Computed values

* wurtzite AlN (10-10) slab model (space group P63mc, 6 cation layers, no substrate), p(3×2), clean surfaces, 1 Y on Al sites per 92 Å², dopants in the top cation layer: r2SCAN+rVV10 (remark: this method missed its lab check) E_seg(Y) relative to the slab's central layers (negative means segregation is preferred) -2.350 eV per Y